Simulation summary

[optB88-vdW] Zr₂TaMoC₄ [R3m]: D(E) averaged from about 0.2 eV below to about 0.2 eV above E_F = 0.345 states/eV per atom
[r²SCAN] UBi₂ (uranium dibismuthide) [P4/nmm], (001) slab, 8.8 Å film (remark: not the ground state): D(E) averaged from about 0.2 eV below to about 0.2 eV above E_F = 0.960 states/eV per atom, spin polarization near E_F = 30.76 %, largest on-site spin moment = 2.492 μB
[PBEsol] HfZrPd₄In₂ [P6̄m2]: D(E) averaged from about 0.2 eV below to about 0.2 eV above E_F = 0.594 states/eV per atom, shear modulus (VRH average) = 44.15 GPa, Hill-averaged Young's modulus = 121.0 GPa, elastic constant C11 = 236.1 GPa, elastic constant C12 = 124.1 GPa, elastic constant C13 = 106.9 GPa
[r2SCAN+SOC] YRhGe (110) surface [Pnma], 9.1 Å film (remark: doubtful: the cells may differ in a second way, such as a distortion that only some of them made, so their differences needn't come from the stated change): D(E) averaged from about 0.2 eV below to about 0.2 eV above E_F = 0.675 states/eV per atom
[r2SCAN+rVV10] Pt₂PdB (110) surface [Cmcm], 9.7 Å film: D(E) averaged from about 0.2 eV below to about 0.2 eV above E_F = 0.557 states/eV per atom
[BLYP] La2O [P4/mmm], (110) surface, 10.2 Å film: D(E) averaged from about 0.2 eV below to about 0.2 eV above E_F = 1.039 states/eV per atom
[r2SCAN+rVV10] MoCoGa [I4mm]: D(E) averaged from about 0.2 eV below to about 0.2 eV above E_F = 0.559 states/eV per atom, mean Fermi velocity ⟨v_F⟩ = 3.837 10⁵ m/s, spin polarization near E_F = 3.04 %, largest on-site spin moment = 0.939 μB
[PBEsol] Mn6Ge2P [P-62m], (10-10) surface, 5.5 Å film: D(E) averaged from about 0.2 eV below to about 0.2 eV above E_F = 0.952 states/eV per atom, spin polarization near E_F = 15.47 %, largest on-site spin moment = 2.844 μB
[PBEsol] TiNbMo₄Ru₂ [R3̄m]: D(E) averaged from about 0.2 eV below to about 0.2 eV above E_F = 1.086 states/eV per atom, shear modulus (VRH average) = 94.74 GPa, Hill-averaged Young's modulus = 252.9 GPa, elastic constant C11 = 377.1 GPa, elastic constant C12 = 189.6 GPa, elastic constant C13 = 194.3 GPa
[r2SCAN+D3(BJ)] La₅Ag₃ [P4/mmm]: D(E) averaged from about 0.2 eV below to about 0.2 eV above E_F = 1.073 states/eV per atom
[r²SCAN] Co₂NiCu₃ (112̄0) surface [P3m1], 4.9 Å film: D(E) averaged from about 0.2 eV below to about 0.2 eV above E_F = 0.625 states/eV per atom, largest on-site spin moment = 2.150 μB
[HSE06] YSc4Pd5 [P4/mmm], (110) surface, 7.0 Å film: D(E) averaged from about 0.2 eV below to about 0.2 eV above E_F = 0.522 states/eV per atom
[rev-vdW-DF2] YGeS (100) surface [I4/mmm], 7.5 Å film: D(E) averaged from about 0.2 eV below to about 0.2 eV above E_F = 0.456 states/eV per atom
[r2SCAN+SOC] Mg₃Y₃CuZn₂ (101̄0) surface [P6̄2m], 19.2 Å film: D(E) averaged from about 0.2 eV below to about 0.2 eV above E_F = 0.903 states/eV per atom
[r2SCAN+D3(BJ)] Sc₆In₂O [Fm3̄m]: D(E) averaged from about 0.2 eV below to about 0.2 eV above E_F = 1.087 states/eV per atom
[PBEsol] Pt4Cu [I4/m], (100) surface, 9.1 Å film: D(E) averaged from about 0.2 eV below to about 0.2 eV above E_F = 1.514 states/eV per atom
[PBEsol] PdAuSnSb, (112̄0) surface slab, about 8 Å thick: D(E) averaged from about 0.2 eV below to about 0.2 eV above E_F = 0.453 states/eV per atom
[LDA] InSb₂Te₄ [R3̄m], atomically thin sheet, 2 layers: D(E) averaged from about 0.2 eV below to about 0.2 eV above E_F = 0.427 states/eV per atom
[LDA] CaRhP (110) surface [I4₁md], 10.2 Å film: D(E) averaged from about 0.2 eV below to about 0.2 eV above E_F = 0.423 states/eV per atom
[HSE03] La₄Zn₂In (101̄1) surface [R3̄m], 8.9 Å film: D(E) averaged from about 0.2 eV below to about 0.2 eV above E_F = 0.728 states/eV per atom
[SG4] CaBi, (101̄0) surface slab, about 13 Å thick, with Mg for the outermost Ca: D(E) averaged from about 0.2 eV below to about 0.2 eV above E_F = 0.552 states/eV per atom
[r2SCAN+SOC] Sc₄Au₃Ge (101̄0) surface [R3̄m], 5.5 Å film: D(E) averaged from about 0.2 eV below to about 0.2 eV above E_F = 0.647 states/eV per atom
[LDA] Fe6AlSi5 [Immm], (001) surface, 5.8 Å film: D(E) averaged from about 0.2 eV below to about 0.2 eV above E_F = 1.016 states/eV per atom, spin polarization near E_F = -21.17 %, largest on-site spin moment = 0.738 μB
[LDA] V₂Te₃ [C2/m], atomically thin sheet, 1 layer: D(E) averaged from about 0.2 eV below to about 0.2 eV above E_F = 0.597 states/eV per atom
[MS-PBEl] V₅Pd [C2/m]: D(E) averaged from about 0.2 eV below to about 0.2 eV above E_F = 0.862 states/eV per atom
[PBEsol] MnCuGa [P-6m2], (11-20) surface, 10.2 Å film: D(E) averaged from about 0.2 eV below to about 0.2 eV above E_F = 0.659 states/eV per atom, spin polarization near E_F = -40.44 %, largest on-site spin moment = 3.398 μB
[r²SCAN] ScTiP (100) surface [P4/nmm], 13.0 Å film: D(E) averaged from about 0.2 eV below to about 0.2 eV above E_F = 0.995 states/eV per atom
[HSE06] Co₃Pt₃Ni₂ (100) surface [Immm], 5.4 Å film: D(E) averaged from about 0.2 eV below to about 0.2 eV above E_F = 0.325 states/eV per atom, spin polarization near E_F = -3.60 %, largest on-site spin moment = 2.454 μB
[mBEEF] La₅Ga₂ (001) surface [C2/c], 8.7 Å film (remark: doubtful: the cells may differ in a second way, such as a distortion that only some of them made, so their differences needn't come from the stated change): D(E) averaged from about 0.2 eV below to about 0.2 eV above E_F = 1.170 states/eV per atom
[SOGGA] Sr₂BiF₂ (101) surface [I4/mmm], 3.9 Å film: D(E) averaged from about 0.2 eV below to about 0.2 eV above E_F = 0.406 states/eV per atom
[PBEsol] SrAu₆Si (101̄0) surface [R3̄m], 5.8 Å film (remark: doubtful): D(E) averaged from about 0.2 eV below to about 0.2 eV above E_F = 0.343 states/eV per atom
[r²SCAN] CrCo₃, (0001) surface slab, about 8 Å thick, with Ir for the outermost Co (remark: doubtful: the cells may be in different spin or electronic states, so their differences needn't come from the stated change): D(E) averaged from about 0.2 eV below to about 0.2 eV above E_F = 0.857 states/eV per atom, spin polarization near E_F = -31.73 %, largest on-site spin moment = 2.311 μB